First-principles data

crystal	space group	system	functional	solution energy of As [eV]	dissolution energy of arsenic at saturation [eV]	As solute misfit volume ΔV [Å^3]
C40 NbSi2	P6222	dilute As solute	LDA	-0.23	0.46	1.9
C49 HfSi<sub>2</sub>	-	dilute As solute	r²SCAN	0.27	0.86	3.7